Cs2TlAsTe3 in P2_13, No. 198 was studied in hybrid DFT (HSE06), where its computed Eg (direct) equals 1.93 eV.